Simulation summary

## GaAs grown at 850 °C (anion share 0.5) with Be at a doping level of 10^18.5 cm⁻³
VASP (PBEsol) results
log₁₀(p/cm⁻³): 18.50
acceptor level EA: 0.0202 eV
log10 of the solubility limit in cm⁻³: 20.73
supersaturation in energy terms: -1.01 eV

## SiGe:B (6% Ge, N_B = 10^18.6 cm⁻³, T_growth = 900 °C)
HSE (25% exact exchange in Si, 33% in Ge) defect energies in mass action results
log₁₀(p/cm⁻³): 18.60
supersaturation in energy terms: -0.128 eV